{"formula": "W12Po2Se11S11", "sg": "P3", "xc": "r2SCAN+D4", "density ρ [g cm⁻³]": 8.72, "signed distance to the hull of all other phases (positive above) [meV atom⁻¹]": 44}
{"formula": "TaSbO5", "sg": "Cc", "case": "neutral O-site vacancy (V_O), O-rich", "xc": "r²SCAN", "defect formation energy [eV]": 2.87}
{"formula": "HfFeAl", "sg": "Cmcm", "xc": "r²SCAN", "formation energy per atom [eV per atom]": -0.39}
{"formula": "Cs4In3AlSi2P8", "sg": "C2", "xc": "r2SCAN+rVV10", "bulk elastic modulus [GPa]": 33}